Calculated properties

We ran r2SCAN on Ti3VSi4 [Pmmm] and found that its lattice constant a is 3.526 angstrom, its lattice constant b is 4.222 angstrom, its lattice parameter c is 7.538 angstrom, its volumetric mass density is 4.540 g/cc and its nearest-neighbor distance averaged over all atoms is 2.568 angstrom. When Li4BN2Cl [P4/mmm] is calculated with HSEsol, the theoretical band-gap energy is 3.44 eV. We ran PBEsol on HfZrO4 [Pc] (+1% biaxial strain in the (010) plane) and found that its average volume per atom is 11.2 Å³/atom. When AlCuNBr [No. 24] ((001) biaxial strain, ε = +1.6%) is calculated with PBEsol, the theoretical E_g^dir is 0.802 eV.